Computed values

## Pt2In3Sn [R3m]
GGA-PBE results
lattice parameter a: 4.599 angstrom
lattice constant c: 22.51 angstrom